Calculated properties

| crystal | space group | system | functional | remark | result |
|---|---|---|---|---|---|
| polar orthorhombic (Pca21) ZrO2 with Ba on 6.25% of the cation sites and Nb on 12.5% of the cation sites | - | stress-free, one quasi-random Zr26Nb4Ba2O64 cell | HSE06 hybrid DFT | - | mean static permittivity (at fixed strain) 31.0; static permittivity along the long axis a (at fixed strain) 25.5; static permittivity along b (at fixed strain) 34.9; static permittivity along the polar axis c (at fixed strain) 32.5 |
| α-aluminium oxide | - | Si-C pair ($\mathrm{Si_{Al}}$–$\mathrm{C_{Al}}$), charge +1, spin 1/2, about C3 symmetry, nucleus: O with 4 Al at 1.84 to 1.96 Å, 2.57 Å from the atom with the most spin, mean of 3 alike | PBEsol on HSE06 geometries | - | isotropic ¹⁷O hyperfine coupling a -6.38 MHz; axial ¹⁷O hyperfine coupling b (A∥ = a + 2b) -2.78 MHz; quadrupole coupling eQVzz/h of ¹⁷O 2.33 MHz; net spin on the atom (in its Voronoi cell) 0.019 electrons |
| clean (111) surface of aluminum | - | surface Al atom (bonded to 6 Al, and to F of the adsorbate; 0.3 Å above the adsorbate-free surface's top heavy atom; one of 2 alike) beside the adsorbed product of the step WF6 → WF5* + F*, adsorption density 0.91 nm⁻² | r²SCAN on r²SCAN+rVV10 geometries | the product may have lower forms | Bader charge of Al (ground state) 0.90 e; Bader charge of Al (with the core hole, counting its charge) -0.32 e |
| Bi_6 on hydroxylated m-HfO$_2$(-111) (2.3 terminal and 2.3 bridging OH groups per nm²) | - | lowest total energy among the structures sampled, no cluster-surface reaction | r²SCAN+rVV10 | this method missed its lab check | binding energy per atom against isolated adatoms (positive if bound) 1.47 eV; energy to detach one atom as an isolated adatom 1.74 eV; binding energy per atom against free atoms (positive if bound) 2.14 eV; energy to split into adsorbed clusters of 4 and 2 atoms 0.66 eV; energy to split into adsorbed clusters of 3 and 3 atoms 1.55 eV |
| clean (110) surface of molybdenum | - | band of the bend of CH bonded to two C and Ru (the 5th highest in wavenumber of 6 such; 2 modes per cell) at the reacting site after the step RuCp2 → Ru(C5H5)* + C5H5*, supercell cross-section 1.1 nm² | r²SCAN+rVV10 | not checked against measurements; the product may have lower forms | infrared intensity (per cell, field normal to the surface) 0.0 km/mol |
| third intermediate in the aqueous cleavage of the Si-N bond of SiCl(OH)2-NHSiH3 (a cluster model of nitride with leftover Cl) by HF with H3PO4 | - | 3 further explicit waters, etchant at 1 mol/L, its parts already together, associative path; at this point: adduct | ωB97M-V/SMD//B3LYP-D4 | - | Si-N Wiberg bond order (bond to the leaving group) 0.45; intrinsic atomic orbital charge on the central Si 1.73 e; intrinsic atomic orbital charge on the leaving N -0.91 e; Si-F Wiberg bond order (new bond) 0.51 |
| amorphous In-Ga-Zn-O (In:Ga:Zn = 5:1:3) | - | O atom (neighbours Zn at 1.97 Å (which has 4 O), In at 2.18 Å (5 O), In at 2.20 Å (6 O), In at 2.25 Å (6 O)), no defects, quench #5, broadening = 1 eV, energy calibrated to expt. ZnO peak | LAK with a full core hole on r²SCAN geometries | such values missed their lab check; a learned potential made the glass | onset of the O K-edge absorption (where the cross-section reaches 0.25 Mb) 531.81 eV; centroid of the O K-edge absorption (over 528 to 548 eV) 538.17 eV; peak energy of the O K-edge absorption (1st of 3 peaks) 534.2 eV; peak energy of the O K-edge absorption (2nd of 3 peaks) 536.2 eV; peak energy of the O K-edge absorption (3rd of 3 peaks) 538.1 eV |
| cubic nickel disilicide (NiSi$_2$) | Fm-3m | F randomly substituted for Si, Si-site fraction 18%, overall site fraction 12.1/100 | DFT (PBEsol) | the lattice partly rebuilt itself on relaxing; not fully relaxed | typical distance from F to the nearest F 2.50 Å; typical distance from F to the nearest Ni 2.04 Å; typical distance from F to the nearest Si 2.22 Å; typical distance from Ni to the nearest Ni 3.59 Å; typical distance from Ni to the nearest Si 2.26 Å; typical distance from Si to the nearest Si 2.58 Å |
| monoclinic indium gallium zinc oxide (InGaZnO$_4$) | P2/m | Zn-N pair ($\mathrm{Zn_{Ga}}$–$\mathrm{N_{O}}$), ordered-cation cell, O site, neighbours 2 Ga + 2 Zn, d$_{avg}$ = 1.99 Å, M = 2 μB (q = 0), M = 1 μB (q = -1), metastable at q = -1 | DD-r²SCAN + one-dimensional multiphonon theory with HSE06 coupling | one charge is never the lowest (negative U); the pair isn't bound at some charges; other routes probably dominate; depends on where the coupling is taken; such values missed their lab check badly, and real capture can be far faster | direct multiphonon capture cross-section at 300 K (electron capture at charge 0) 8.1e-22 cm² |
| zinc monoxide (ZnO) | - | Cr-on-Zn substitution, charge +1, spin 3/2, about Cs symmetry, nucleus: Zn with 4 O at 1.95 to 1.99 Å, 3.32 Å from the atom with the most spin, mean of 2 alike | HSE06 hybrid DFT | the isotropic part lacks core polarization | principal ⁶⁷Zn hyperfine value (smallest in size) 2.66 MHz; principal ⁶⁷Zn hyperfine value (middle in size) 2.96 MHz; principal ⁶⁷Zn hyperfine value (largest in size) 3.48 MHz |
| a single Na adatom on monolayer MoS2 | - | - | transition-state theory on HSE06//r²SCAN+rVV10 with r²SCAN+rVV10's prefactor | the same calculation in r2SCAN+rVV10 missed its lab check on barriers; the program warned about an electronic state; only a scale, as the barrier is under 3 kT | rate per path of hopping in the easiest direction (250 °C) 2.1e+11 s⁻¹; rate per path of hopping in the easiest direction (400 °C) 3.6e+11 s⁻¹ |
| reaction Cu(P(CH3)3)Cp(g) + 2 [AlH(CH3)2]2(g) → CuAl(s) + Al(CH3)2Cp(g) + 2 Al(CH3)3(g) + P(CH3)3(g) + 2 H2(g) | - | - | CCSD(T) with measured sublimation enthalpies and rev-vdW-DF2's formation energy of the solid | - | reaction enthalpy at 298 K 0.82 eV |
| reaction CoCp2(g) + 20 N2O(g) → Co(s) + 10 CO2(g) + 5 H2(g) + 20 N2(g) | - | - | ωB97M-V with measured sublimation enthalpies | this method missed its lab check | reaction enthalpy at 298 K -61.80 eV |
| C | Fd-3m | Mg on C's site next to interstitial H, charge 0, spin 1/2, about Cs symmetry, nucleus: C with 4 C at 1.52 to 1.55 Å, 2.27 Å from the atom with the most spin, mean of 4 alike | r²SCAN on HSE06 geometries | - | net spin on the atom (in its Voronoi cell) 0.029 electrons |
| SiMe3(NHSiMe3) adsorbed on Si(111), with one Cl on each top Si atom | - | coverage 0.87 × 10¹⁴ cm⁻², molecular state | ωB97M-V//r²SCAN+rVV10 | not checked against measurements | adsorption energy (negative if bound) -0.53 eV |
| low quartz (silicon(IV) oxide) | - | Mg-Ge pair ($\mathrm{Mg_{Si}}$–$\mathrm{Ge_{Si}}$), most stable configuration of each charge state | HSE06 hybrid DFT | not checked against measurements | relaxation volume (charge -1, Fermi level at the valence band top) 15.8 Å³; relaxation volume (charge -1, Fermi level at the conduction band bottom) -1.0 Å³ |